| Compound | Space group | Case | Method | Remark | Result |
|---|---|---|---|---|---|
| zinc-blende Si0.5Ge0.5 | - | V_Ge–V_Si complex, an ordered alloy, charge -1, spin 1/2, about C1 symmetry, nucleus: Ge with 3 Si at 2.39 to 2.41 Å, with the most spin | HSE06 | the ground state is unsure; sensitive to the k-mesh; rough, as it's sensitive to the k-mesh; the isotropic part lacks core polarization | principal HFCC A(⁷³Ge), smallest in magnitude -119 MHz; intermediate-magnitude principal value of the ⁷³Ge hyperfine tensor -119 MHz; ⁷³Ge principal hyperfine coupling constant (largest in magnitude) -171 MHz |
| P atom adsorbed on the Ru(0001) surface | - | - | rev-vdW-DF2 | - | Bader charge on the adsorbate (net) -0.14 e; Δφ on adsorption at 1.02 nm² per adsorbate 0.01 eV; highest harmonic vibrational frequency of the adsorbate 335 1/cm |
| GaP | P63mc, no. 186 | inversion domain boundary of the type IDB* on (10-10), spacing between periodic images d = 30 Å | TASK on r2SCAN geometries | not checked against measurements; a shift away from the gap comes only from the repetition | calculated narrowing of the energy gap E_g 0.038 eV; valence band maximum relative to that of the perfect crystal -0.012 eV; conduction band minimum relative to that of the pristine bulk -0.050 eV |
| a-SiO2 (4.1 OH/nm²) | - | reaction O-H* + Ru(cymene)(chd) → O-Ru(chd)(cymene·H)* (Ru(cymene)(chd) = (1,3-cyclohexadiene)(p-cymene)ruthenium) at a full inhibitor layer of acetic acid (bound by AcOH + OH* → C2H3O2* + H2O; 3.4 per nm²), less one molecule per cell,, 1.45 nm² periodic slab model | rev-vdW-DF2//r2SCAN+rVV10 | not checked against measurements; an unconfirmed saddle; one patch of a glass that a learned potential made; the slab has a lower form | TS energy relative to separated reactants 1.20 eV; activation energy E_a referenced to the adsorbed state 2.04 eV; shift of the transition-state energy by the inhibitor, inhibited less uninhibited surface, each at its best site 0.93 eV |
| Al | Fm-3m, no. 225 | randomly placed Si atoms on Al sites, concentration of 5.8 per 100 host sites | PBEsol | - | typical nearest-neighbour Si–Si separation 3.63 angstrom; typical nearest-neighbor distance from Si to Al 2.78 angstrom; typical nearest-neighbour Al–Al separation 2.81 angstrom |
| clean TiN(100) | - | bis(ethylcyclopentadienyl)ruthenium adsorbed on a full inhibitor layer of N,N-dimethylaniline (bound by PhNMe2 → C8H10N* + ½ H2; 2.2 per nm²), less one molecule per cell,, 1.78 nm² periodic slab model | transition-state theory on optB88-vdW//r2SCAN+rVV10 | not checked against measurements; its electronic state is in doubt; with estimated vibrations | Arrhenius E_a for molecular desorption at 250 °C 1.46 eV; log10 k_des (k_des in s⁻¹) for desorption of the intact molecule at 150 °C 0.8; log10 k_des (k_des in s⁻¹) for desorption of the intact molecule at 250 °C 4.2; log10 k_des (k_des in s⁻¹) for desorption of the intact molecule at 350 °C 6.4 |
| reaction in water in which H2O2 oxidizes the Si–H bond of Si(SiH3)2F–H (a molecular model of silicon) | - | stepwise oxidative pathway, 1 M etchant, 3 added explicit waters | ωB97M-V/SMD//B3LYP-D4 | this method missed its lab check | relative Gibbs energy of the pre-reactive complex (25 °C, separated reactants as zero) 20.6 kJ mol⁻¹; Gibbs energy of the addition intermediate at 25 °C measured from the isolated reactants 40.2 kJ mol⁻¹; ΔG(isolated reactants → TS2) at 25 °C (H-O forms while Si-H and O-O break in TS2) 105.2 kJ mol⁻¹; Gibbs free energy of the product complex relative to the separated reactants at 25 °C -417.6 kJ mol⁻¹ |
| a-HfO2 (6.7 OH/nm²) | - | Cl atom (bonded to Ta) of intact adsorbed TaCl5, at a coverage of 0.84/nm² | HSE06 ΔSCF on r2SCAN+rVV10 geometries | its lab check passed, but had no case like this; one small patch, and a learned potential made the glass; a bond of the surface opens | Cl 2p3/2 XPS peak position on a binding-energy scale zeroed at the adsorbate-free surface's vacuum level and calibrated with one measured line 203.79 eV |
| β-Si3N4(0001) with 6.0 NH2 and 6.0 NH per nm² | - | C atom (in C8H11O2Si; bonded to H and 2 C; one of 5 alike) of the adsorbed product of the step N-H* + SiPh(OMe)3 → N-SiPh(OMe)2* + MeOH, coverage 0.67 per nm² | HSE06 ΔSCF on r2SCAN+rVV10 geometries | its lab check passed, but had no case like this; the product may have lower forms | C 1s XPS peak position on a binding-energy scale zeroed at the adsorbate-free surface's vacuum level and calibrated with one measured line 289.05 eV |
| isolated S⁰–Hg⁰ atom pair | - | lowest state identified, spin-unrestricted SCF | scalar-relativistic r2SCAN | - | number of excess majority-spin electrons at a distance of 1.5 Å 0.00; number of excess majority-spin electrons at a distance of 1.6 Å 0.00; number of excess majority-spin electrons at a distance of 1.8 Å 0.00; number of excess majority-spin electrons at a distance of 2 Å 0.00; number of excess majority-spin electrons at a distance of 2.2 Å 0.00; number of excess majority-spin electrons at a distance of 2.4 Å 2 |
| h-BN-like AlN with 8.33% Ga substitution on the cation sublattice, layers constrained to be planar | - | fully relaxed Al44Ga4N48 supercell, one special quasi-random structure | LDA | - | lattice parameter a 3.277 angstrom; lattice constant c 4.145 angstrom |
| protonation of adsorbed acac by CH3OH* to form Hacac* and CH3O* on Ir(211) | - | Hacac: acetylacetone (enol), acac: acetylacetonate | harmonic transition-state theory on r2SCAN+rVV10//rev-vdW-DF2 | the same calculation in rev-vdW-DF2 missed its lab check on barriers | log10 k_fwd (s⁻¹ per site, unit coverages) at 200 °C 6.4; log10 k_fwd (s⁻¹ per site, unit coverages) at 300 °C 7.4; log10 k_fwd (s⁻¹ per site, unit coverages) at 400 °C 8.1; log₁₀(k_−1/s⁻¹), reverse step, per site with θ = 1 for each reacting adsorbate, T = 300 °C 6.7 |
| gas-phase reaction CH3N(CH3)CH2CH2NCH2 → CH3N(CH3)CH2CH2 + CH2N | - | - | a collision-limit estimate on ωB97M(2)//PBE0-D3(BJ) with Lindemann falloff | not checked against measurements | log10 of the upper-bound rate coefficient in s⁻¹ (300 °C, 100 Pa N2 buffer gas) -8.2 |
| 4H-SiC (P63mc) doped with aluminum to 1.0×10²¹ cm⁻³ (2.08% of the carbon sites) | - | r2SCAN cell dimensions of the dopant-free crystal, periodic neutral dopants, h site 4-fold coordinated by Si, local point group 3m, spin-orbit effects excluded | HSE06 on r2SCAN geometries | not checked against measurements; another form is close in energy, and other methods may prefer it; the valence band edge is ill-defined | calculated mean energy of the second-lowest minority-spin impurity band in the gap (above the valence band edge) 1.56 eV; calculated bottom of the second-lowest minority-spin impurity band in the gap (above the valence band edge) 1.48 eV; calculated top of the second-lowest minority-spin impurity band in the gap (above the valence band edge) 1.64 eV; filling of the second-lowest minority-spin impurity band in the gap 50 %; share on Al of the second-lowest minority-spin impurity band in the gap 21 %; neighbor-atom character around Al of the second-lowest in-gap impurity band in the minority-spin channel 32 % |
| bare Mo(110) | - | reaction Ti(NMe2)4 → Ti(NMe2)3* + NMe2* (Ti(NMe2)4 = tetrakis(dimethylamido)titanium), 1.12 nm² cell | RPBE//r2SCAN+rVV10 | not checked against measurements | adsorbed-product state energy with respect to the isolated reactants 0.37 eV |
| amorphous-phase InGaZnO4 | - | O atom (of a hydroxyl; neighbours Zn at 1.94 Å (which has 4 O), Ga at 1.94 Å (5 O); H at 0.994 Å; 0.99 Å from the defect) at interstitial H (charge -1; as a hydroxyl; nearest metals Zn at 2.4 Å, Ga at 2.5 Å, Ga at 2.7 Å, Zn at 2.9 Å and Zn at 2.9 Å) | LAK ΔSCF on r2SCAN geometries | a learned potential made the glass; it may ionize in a larger cell; metals trap two of the electrons, and in HSE06 such forms are almost never as stable as charge +1; without the cell's charged background, about 0.2 eV higher per unit of positive charge | E_B(O 1s) − ⟨E_B(O 1s, defect-free film)⟩ 1.13 eV |
| electron-induced loss of a singly charged bromine cation from gas-phase GeHBr2 leaving neutral GeHBr and 2 free electrons | - | - | ωB97M-V//ωB97X-D3(BJ) | not checked against measurements | thermodynamic threshold energy at 0 K 13.61 eV |
| Si-I | - | Sb_Si–Cl_i complex, N↑ − N↓ equivalent to 1 μB at q = +1 and 0 μB at q = 0, higher-lying local minimum at q = +1 | HISS | it has rearranged away from the named sites; one charge is never the lowest (negative U); the pair isn't bound at some charges | configuration coordinate displacement ΔQ for the +1/0 transition 6.97 amu^½ Å; maximum ionic displacement between the +1 and 0 charge states 1.03 angstrom |
| the aqueous equilibrium [Ce(NH2OH)(H2O)7]³⁺ ⇌ [Ce(NH2O)(H2O)6]²⁺ + H2O + H⁺ | - | ligand, in any protonation state: hydroxylamine | r2SCAN-D4/SMD//B3LYP-D4 with no outer waters and a literature proton hydration energy | the same calculation in ωB97M-V/SMD missed its lab check; the method's mean absolute error on like measurements is 4.0 log units; Ce's f orbital was held fixed, which can move it by several kJ/mol | dissociation constant (pKa, 25 °C) 4.4 |
| the gas-phase dissociative ionization e⁻ + SiCl3(NHMe) → SiCl3 + NHMe⁺ (rearranged) + 2 e⁻ | - | - | CCSD(T)//ωB97X-D3(BJ) | not checked against measurements | thermodynamic threshold energy at 0 K 10.46 eV |
| SiHOCH3* dissociation to CH3O* + SiH* on NbSi2(10-12)-Si | - | - | harmonic transition-state theory on rev-vdW-DF2 | this method missed its lab check on barriers | log₁₀(k_−1/s⁻¹), reverse step, per site with θ = 1 for each reacting adsorbate, T = 300 °C 6.9 |
| ordered Hf0.5Zr0.5O2 | Pc, no. 7 | N_i defect, polar orthorhombic phase, Hf and Zr in alternate (001) planes, charge +3, C1 symmetry, atom: the defect's N, with 3 O, 2 Hf and 1 Zr as neighbours | r2SCAN | - | single-atom spring constant k_max along the stiffest direction with all other atoms clamped 43.8 eV/Å²; on-site IFC (intermediate axis, other atoms fixed) 23.3 eV/Å²; on-site force constant along the softest direction (all other atoms fixed) 20.4 eV/Å² |
| one fluorine atom incorporated on the titanium sublattice of Ti5Si3 at 5.1 Å below the Si/Ti-terminated (0001) face | - | F moves off-site on relaxation | r2SCAN+rVV10 on rescaled rev-vdW-DF2 geometries | the same calculation in rev-vdW-DF2 missed its lab check on pure metals; the slab may have a lower magnetic state | ΔE for host + HF(g) → host with F replacing one Ti + ½ H2(g) + Ti(s) 1.49 eV |
| gaseous RhO | - | name: rhodium monoxide | B2GP-PLYP-D3(BJ)//ωB97X-D3(BJ) | the doublet is spin-contaminated, so the true gap may differ much | electronic energy of the doublet relative to the quartet 0.34 eV |